Computed values

Ge1 O3 Sn1 (C2/c)
functional: r²SCAN
√⟨u²⟩ per Cartesian component for Sn at 298 K: 0.091 Å
√⟨u²⟩ per Cartesian component for Ge at 298 K: 0.073 Å
√⟨u²⟩ per Cartesian component for O at 298 K: 0.112 Å

Hf2CP (P63/mmc)
functional: r²SCAN
√⟨u²⟩ per Cartesian component for Hf at 298 K: 0.054 Å
√⟨u²⟩ per Cartesian component for C at 298 K: 0.064 Å
√⟨u²⟩ per Cartesian component for P at 298 K: 0.059 Å

Mg2 O4 Ti1 (P4122)
functional: r²SCAN
√⟨u²⟩ per Cartesian component for Mg at 298 K: 0.071 Å
√⟨u²⟩ per Cartesian component for Ti at 298 K: 0.065 Å
√⟨u²⟩ per Cartesian component for O at 298 K: 0.070 Å

Ag1 In1 Mg2 S4 (Cm)
functional: r²SCAN
√⟨u²⟩ per Cartesian component for Ag at 298 K: 0.193 Å
√⟨u²⟩ per Cartesian component for Mg at 298 K: 0.127 Å
√⟨u²⟩ per Cartesian component for In at 298 K: 0.124 Å
√⟨u²⟩ per Cartesian component for S at 298 K: 0.126 Å

Fe1 O6 Sc2 Sn1 (P1)
functional: r2SCAN+U
√⟨u²⟩ per Cartesian component for Fe at 298 K: 0.075 Å
√⟨u²⟩ per Cartesian component for Sc at 298 K: 0.068 Å
√⟨u²⟩ per Cartesian component for Sn at 298 K: 0.060 Å
√⟨u²⟩ per Cartesian component for O at 298 K: 0.075 Å

ordered Rb0.375K0.625H (R-3m)
functional: r²SCAN
√⟨u²⟩ per Cartesian component for Rb at 298 K: 0.165 Å
√⟨u²⟩ per Cartesian component for K at 298 K: 0.166 Å
√⟨u²⟩ per Cartesian component for H at 298 K: 0.209 Å

Ge8 Pd21 (I41/a)
functional: r²SCAN
√⟨u²⟩ per Cartesian component for Pd at 298 K: 0.098 Å
√⟨u²⟩ per Cartesian component for Ge at 298 K: 0.093 Å

Cu1 Ge1 Rh1 S4 (Imma)
functional: r²SCAN
√⟨u²⟩ per Cartesian component for Cu at 298 K: 0.096 Å
√⟨u²⟩ per Cartesian component for Rh at 298 K: 0.059 Å
√⟨u²⟩ per Cartesian component for Ge at 298 K: 0.076 Å
√⟨u²⟩ per Cartesian component for S at 298 K: 0.070 Å

Al6 B3 H4 Mg3 Na1 O31 Si6 (R3m)
functional: r²SCAN
√⟨u²⟩ per Cartesian component for O at 298 K: 0.075 Å

Ca2LuRuO6 (P21/c)
functional: r²SCAN
√⟨u²⟩ per Cartesian component for Ca at 298 K: 0.085 Å
√⟨u²⟩ per Cartesian component for Lu at 298 K: 0.062 Å
√⟨u²⟩ per Cartesian component for Ru at 298 K: 0.053 Å
√⟨u²⟩ per Cartesian component for O at 298 K: 0.083 Å

ZrF4 (P42/m)
functional: r²SCAN
√⟨u²⟩ per Cartesian component for Zr at 298 K: 0.060 Å
√⟨u²⟩ per Cartesian component for F at 298 K: 0.095 Å

Nd1 Pd2 Si2 (I4/mmm)
functional: r²SCAN
√⟨u²⟩ per Cartesian component for Nd at 298 K: 0.073 Å
√⟨u²⟩ per Cartesian component for Pd at 298 K: 0.082 Å
√⟨u²⟩ per Cartesian component for Si at 298 K: 0.077 Å

Cu8 O7 (Cm)
functional: r²SCAN
√⟨u²⟩ per Cartesian component for Cu at 298 K: 0.101 Å
√⟨u²⟩ per Cartesian component for O at 298 K: 0.103 Å

Ca2 Ga1 Ir1 O6 (P21/c)
functional: r²SCAN
√⟨u²⟩ per Cartesian component for Ca at 298 K: 0.080 Å
√⟨u²⟩ per Cartesian component for Ga at 298 K: 0.063 Å
√⟨u²⟩ per Cartesian component for Ir at 298 K: 0.050 Å
√⟨u²⟩ per Cartesian component for O at 298 K: 0.079 Å

chalcopyrite CdSnAs2
functional: r2SCAN+rVV10
√⟨u²⟩ per Cartesian component for Cd at 298 K: 0.136 Å
√⟨u²⟩ per Cartesian component for Sn at 298 K: 0.106 Å
√⟨u²⟩ per Cartesian component for As at 298 K: 0.110 Å

As1 Ca1 F1 Zn1 (P4/nmm)
functional: r²SCAN
√⟨u²⟩ per Cartesian component for Ca at 298 K: 0.101 Å
√⟨u²⟩ per Cartesian component for Zn at 298 K: 0.106 Å
√⟨u²⟩ per Cartesian component for As at 298 K: 0.093 Å
√⟨u²⟩ per Cartesian component for F at 298 K: 0.101 Å

CmTeCl (P4/nmm)
functional: r2SCAN+rVV10
Cm RMS displacement per Cartesian direction at 298 K: 0.088 Å
√⟨u²⟩ per Cartesian component for Te at 298 K: 0.088 Å
√⟨u²⟩ per Cartesian component for Cl at 298 K: 0.096 Å

schafarzikite-type ZnSb2O4
functional: r²SCAN
√⟨u²⟩ per Cartesian component for Zn at 298 K: 0.108 Å
√⟨u²⟩ per Cartesian component for Sb at 298 K: 0.109 Å
√⟨u²⟩ per Cartesian component for O at 298 K: 0.125 Å

Rh1 S4 Sb1 (C2/m)
functional: r2SCAN+rVV10
√⟨u²⟩ per Cartesian component for Rh at 298 K: 0.069 Å
√⟨u²⟩ per Cartesian component for Sb at 298 K: 0.081 Å
√⟨u²⟩ per Cartesian component for S at 298 K: 0.083 Å

Al1 S1 Si1 (R-3m)
functional: r2SCAN+rVV10
√⟨u²⟩ per Cartesian component for Al at 298 K: 0.097 Å
√⟨u²⟩ per Cartesian component for Si at 298 K: 0.093 Å
√⟨u²⟩ per Cartesian component for S at 298 K: 0.096 Å

La4 O7 S3 Si2 (I41/amd)
functional: r²SCAN
√⟨u²⟩ per Cartesian component for La at 298 K: 0.078 Å
√⟨u²⟩ per Cartesian component for Si at 298 K: 0.068 Å
√⟨u²⟩ per Cartesian component for O at 298 K: 0.091 Å
√⟨u²⟩ per Cartesian component for S at 298 K: 0.104 Å

Sr3AgBiO6 (R-3c)
functional: r²SCAN
√⟨u²⟩ per Cartesian component for Ag at 298 K: 0.149 Å
√⟨u²⟩ per Cartesian component for Sr at 298 K: 0.088 Å
√⟨u²⟩ per Cartesian component for Bi at 298 K: 0.065 Å
√⟨u²⟩ per Cartesian component for O at 298 K: 0.102 Å

SmNbO4 (C2/c)
functional: r²SCAN
√⟨u²⟩ per Cartesian component for Sm at 298 K: 0.066 Å
√⟨u²⟩ per Cartesian component for Nb at 298 K: 0.066 Å
√⟨u²⟩ per Cartesian component for O at 298 K: 0.086 Å

monoclinic AgO
functional: r²SCAN
√⟨u²⟩ per Cartesian component for Ag at 298 K: 0.113 Å
√⟨u²⟩ per Cartesian component for O at 298 K: 0.109 Å